cubic molybdenum (Mo) (space group Im-3m), Cl_Mo + O_i defect complex, 108-site supercell, 2.71 Å apart, sharing no host neighbours, O beside 5 Mo; RPBE on rescaled r²SCAN geometries (remark: not checked against measurements; the interaction reaches far, so further shells and periodic images may matter); binding energy (positive if they attract) 1.314 eV